Computed values

Task: estimate the rev-vdW-DF2 result for the reaction Al(CH3CH(CH2)CH3)2I* → Al(CH3CH(CH2)CH3)I* + CH3CH(CH2)CH3* on Al/Cu-terminated θ-CuAl2(101).
Answer: breaking Al-C bond distance at the TS 2.45 angstrom, magnitude of the TS imaginary frequency with the slab atoms held fixed 82 cm⁻¹, net Bader charge on the adsorbate in the activated complex -0.22 e and zero-point energy contribution to the forward activation barrier -0.02 eV

Q: What does rev-vdW-DF2 give for the reaction Al(CH3)(Cp)* → Al(Cp)* + CH3* on Al/Cu-terminated η2-CuAl(001) (axes b < c < a)?
A: The breaking Al-C bond distance at the TS is 2.58 angstrom, the magnitude of the TS imaginary frequency with the slab atoms held fixed is 61 cm⁻¹, the net Bader charge on the adsorbate in the activated complex is -0.69 e and the zero-point energy contribution to the forward activation barrier is 0.03 eV.

Q: What does rev-vdW-DF2 give for the elementary step Al(CH₃)₂Cl* → Al(CH₃)Cl* + CH₃* on Al₃Sc(111) (Al/Sc termination) precovered with 5.2 I per nm² (simulation cell of 1.16 nm² in the surface plane) (remark: the layer rearranges into a higher form than its reference, and a lower one may exist)?
A: The breaking Al-C bond distance at the TS is 2.99 angstrom, the magnitude of the TS imaginary frequency with the slab atoms held fixed is 79 cm⁻¹, the net Bader charge on the adsorbate in the activated complex is -0.98 e and the zero-point energy contribution to the forward activation barrier is -0.01 eV.

Task: estimate the rev-vdW-DF2 result for the reaction Al(CH3)3* → Al(CH3)2* + CH3* on Rh(111) precovered with 1.3 acac per nm² (1.57 nm² cell, acac: acetylacetonate).
Answer: breaking Al-C bond distance at the TS 2.54 angstrom, magnitude of the TS imaginary frequency with the slab atoms held fixed 47 cm⁻¹, net Bader charge on the adsorbate in the activated complex 0.81 e and zero-point energy contribution to the forward activation barrier -0.02 eV